Q: What does HSE06@PBE give for CsRbO2 [Imm2]?
A: The calculated band gap is 3.4 eV.

Q: What does HSE06@PBE give for trigonal InGa₂P₃(11-20) surface [P3m1, no. 156] (3.9 Å thin film)?
A: The calculated band gap is 2.5 eV.

Task: estimate the SCAN result for trigonal Tl₂TiF₆ [P-3m1, no. 164].
Answer: calculated band gap 4.1 eV

Q: What does PBE give for monoclinic MgSiO₃(100) surface [C2/m, no. 12] (5.2 Å thin film)?
A: The calculated band gap is 2.8 eV.
In the lab, bulk MgSiO3 (enstatite, Pbca) shows a band gap of 8.8 eV (300 K, normal-incidence specular reflectance).